Computed values

We ran TASK on a Si3≡C• dangling bond near the SiO<sub>2</sub>/4H-SiC(11-20) interface (4H-SiC side, 0.9 Å from interface no. 1) (remark: one site in one model; one charge is only metastable; the same calculation in HSE06 failed its lab check) and found that its +1/0 CTL referenced to the 4H-SiC VBM is -0.39 eV.